Simulation summary

Compound & Symmetry & Theory & Shear modulus [GPa] & Young's modulus [GPa] \\
\hline
Pd$_{3}$Te$_{2}$ & R32 & DFT (LDA) & 37 & 100 \\
W6TeBr3Cl7 & R32 & r2SCAN+rVV10 & 10 & 25 \\
LiMgSb & P6$_{3}$mc & r2SCAN+rVV10 & 20 & 51 \\
Ba$_{2}$TaNbC$_{2}$N$_{2}$ & Pmma & DFT-r2SCAN & 41 & 111 \\